Computed values

orthorhombic La6Si7Br3 (Pmmn, No. 59); r2SCAN; theoretical band gap 0.00 eV
tetragonal RbAuTe2 (P4/mbm, No. 127); r2SCAN+rVV10; gap slope with pressure -83.3 meV/GPa; theoretical gap slope with log volume 1.62 eV; theoretical least direct gap slope with log volume 0.64 eV; hydrostatic bulk modulus 19.5 GPa
Ti6PdIn (Pm-3); r2SCAN; log moment slope with log volume 5.36; hydrostatic bulk modulus 119 GPa
monoclinic Tl3InO3 (P21/m, No. 11); r2SCAN+SOC; r2SCAN gap with the coupling 1.08 eV